DFT results

- Ru(CH3NC(CH3)NCH2) adsorbed on Ru(10-15): rev-vdW-DF2 shortest ruthenium-ruthenium bond from adsorbate to surface 2.47 angstrom, shortest C-Ru distance (adsorbate C, surface Ru) 2.13 angstrom, shortest N-Ru distance (adsorbate N, surface Ru) 2.05 angstrom, maximum C-N bond length within the adsorbate 1.46 angstrom, C–C bond length in the adsorbate 1.50 angstrom, Ru–N bond distance in the adsorbate 2.00 angstrom